With transition-state theory on HSE06-D3(BJ)//r2SCAN+rVV10, we obtain for MoCl5 adsorbed on a full inhibitor layer of butylphosphonic acid (bound by BuPO3H2 → PC4H10O3* + H*; 2.8 per nm²) on native cobalt oxide, modelled as wurtzite CoO(0001) with 5.7 bridging OH/nm² (1.40 nm² cell, gas at 10 Pa) (remark: not checked against measurements; with estimated vibrations) a log10 of the equilibrium fractional coverage by the intact molecule, ignoring reactions (400 °C) of -3.2.

Calculations on Mo(CO)6 adsorbed on a full inhibitor layer of 2,2,6,6-tetramethyl-3,5-heptanedione (enol) (bound by Hthd → C11H19O2* + ½ H2; 1.7 per nm²), less one molecule per cell, on bare TiN(100) (1.78 nm² cell, gas at 10 Pa) with transition-state theory on optB88-vdW//r2SCAN+rVV10 (remark: not checked against measurements; its electronic state is in doubt; with estimated vibrations) yield a log10 of the equilibrium fractional coverage by the intact molecule, ignoring reactions (250 °C) of -0.8.

With transition-state theory on optB88-vdW//r2SCAN+rVV10, we obtain for tris(acetylacetonato)iridium adsorbed on Ru (0001), bare (1.57 nm² cell, gas at 10 Pa) (remark: not checked against measurements; crowded by its periodic images; the adsorbed molecule has a nearly broken bond) a log10 of the equilibrium fractional coverage by the intact molecule, ignoring reactions (250 °C) of 0.0.

Calculations on dichlorobis(cyclopentadienyl)hafnium adsorbed on a full inhibitor layer of aniline (bound by aniline → C6H6N* + ½ H2; 2.7 per nm²), less one molecule per cell, on bare W(110) (1.48 nm² cell, gas at 10 Pa) with transition-state theory on optB88-vdW//r2SCAN+rVV10 (remark: not checked against measurements; with estimated vibrations) yield a log10 of the equilibrium fractional coverage by the intact molecule, ignoring reactions (250 °C) of -3.3.

Calculations on H2 adsorbed on amorphous SiO2 with adsorbed O-Co(C5H5)* (OH density 4.1 per nm²) from the reaction of cobaltocene (CoCp2) with O-H* that releases cyclopentadiene (1.45 nm² cell, gas at 10 Pa) with transition-state theory on ωB97M-V//r2SCAN+rVV10 (remark: not checked against measurements; one patch of a glass that a learned potential made; the precursor's own reaction is doubtful; the slab has a lower form) yield a log10 of the equilibrium fractional coverage by the intact molecule, ignoring reactions (250 °C) of -11.1.

Calculations on HfCl4 adsorbed on a full inhibitor layer of ethanol (bound by EtOH + OH* → C2H5O* + H2O; 3.4 per nm²), less one molecule per cell, on amorphous MoO3 with 4.1 OH/nm² (model of the native oxide on Mo) (1.46 nm² cell, gas at 10 Pa) with transition-state theory on HSE06-D3(BJ)//r2SCAN+rVV10 (remark: not checked against measurements; one patch of a glass that a learned potential made; with estimated vibrations) yield a log10 of the equilibrium fractional coverage by the intact molecule, ignoring reactions (250 °C) of -0.4.

Calculations on diethylzinc adsorbed on amorphous HfO2 with 6.7 OH per nm² (1.19 nm² cell, gas at 10 Pa) with transition-state theory on r2SCAN+rVV10 (remark: not checked against measurements; one patch of a glass that a learned potential made) yield a log10 of the equilibrium fractional coverage by the intact molecule, ignoring reactions (250 °C) of -3.5.

Calculations on MoO2Cl2 adsorbed on a full inhibitor layer of butanethiol (bound by BuSH + NH2* → C4H9S* + NH3; 3.4 per nm²), less one molecule per cell, on Si(100)-(2×1), with one NH2 and one H on each dimer, and every NH2 on the same side of the row (1.18 nm² cell, gas at 10 Pa) with transition-state theory on optB88-vdW//r2SCAN+rVV10 (remark: not checked against measurements; with estimated vibrations) yield a log10 of the equilibrium fractional coverage by the intact molecule, ignoring reactions (400 °C) of -2.9.

With transition-state theory on r2SCAN+rVV10, we obtain for H2 adsorbed on amorphous Al2O3 with 7.2 OH per nm², carrying the product of O-H* + Mo(PhEt)2 → O-Mo(PhEt)(PhEt·H)* (2.22 nm² cell, gas at 10 Pa) (remark: not checked against measurements; one patch of a glass that a learned potential made; the slab has a lower form) a log10 of the equilibrium fractional coverage by the intact molecule, ignoring reactions (250 °C) of -7.6.

Calculations on tetraisopropoxohafnium adsorbed on bare Pt(111) (1.67 nm² cell, gas at 10 Pa) with transition-state theory on optB88-vdW//r2SCAN+rVV10 (remark: not checked against measurements; its electronic state is in doubt) yield a log10 of the equilibrium fractional coverage by the intact molecule, ignoring reactions (250 °C) of 0.0.

With transition-state theory on r2SCAN+rVV10, we obtain for MoO2Cl2 adsorbed on a full inhibitor layer of iodoethane (bound by EtI → C2H5* + I*; 2.6 per nm²) on bare Mo(110) (1.54 nm² cell, gas at 10 Pa) (remark: not checked against measurements; the inhibitors move aside, over an unknown barrier; with estimated vibrations) a log10 of the equilibrium fractional coverage by the intact molecule, ignoring reactions (400 °C) of 0.0.

Calculations on tricarbonyl(trimethylenemethane)ruthenium adsorbed on a full inhibitor layer of 2,2,6,6-tetramethyl-3,5-heptanedione (enol) (bound by Hthd → C11H19O2* + ½ H2; 1.3 per nm²) on Cu (111), bare (1.48 nm² cell, gas at 10 Pa) with transition-state theory on optB88-vdW//r2SCAN+rVV10 (remark: not checked against measurements; the inhibitors move aside, over an unknown barrier; with estimated vibrations) yield a log10 of the equilibrium fractional coverage by the intact molecule, ignoring reactions (250 °C) of -11.1.